| compound | symmetry | method | remark | result |
|---|---|---|---|---|
| Zr4AuGaN2 | P-6m2 | DFT-r2SCAN | - | minimum zirconium–nitrogen bond distance d_min 2.27 angstrom; minimum zirconium–gallium bond distance d_min 2.92 angstrom; minimum zirconium–gold bond distance d_min 2.94 angstrom |
| Ta2AuC | R-3m | DFT-r2SCAN | - | interband ε2 at 0.5 eV 18; interband ε2 at 0.75 eV 22; interband ε2 at 1 eV 24; interband ε2 at 1.25 eV 22; interband ε2 at 1.5 eV 23; interband ε2 at 2 eV 20 |
| monoclinic BiIn₃Te₆ | #11 | r2SCAN+rVV10 | - | Bi 6s orbital occupancy per atom 1.9; VBM-referenced center of mass of the occupied Bi 6s partial DOS -11.24 eV; Bi 6p orbital occupancy per atom 2.6; In 5s orbital occupancy per atom 1.2; VBM-referenced center of mass of the occupied In 5s partial DOS -6.16 eV; In 5p orbital occupancy per atom 1.7 |
| monoclinic CaCoZn | #8 | DFT-r2SCAN | metallic, and in good metals electrons carry most of the heat | B/G ratio 1.91; speed of longitudinal sound waves 4.61 km/s; transverse acoustic velocity 2.56 km/s; Debye-averaged speed of sound 2.85 km/s; ΘD 319 K; amorphous limit of the lattice thermal conductivity 0.77 W/(m·K) |
| monoclinic AgP₃O₈ | #12 | DFT-r2SCAN | - | calculated direct gap Eg^dir 3.58 eV |
| tetragonal Y₅P₄S | #87 | DFT-r2SCAN | - | heat of formation -2.01 eV/atom |
| monoclinic KTlZnCl₄ | #11 | r2SCAN+rVV10 | - | average Bader volume per K atom 20.9 Å^3; average Bader volume per Tl atom 31.5 Å^3; average Bader volume per Zn atom 12.0 Å^3; average Bader volume per Cl atom 32.1 Å^3 |
| tetragonal Ca₂Pd₄ZnGe₃ | #115 | DFT-r2SCAN | - | cell volume per atom 18.7 Å3/atom |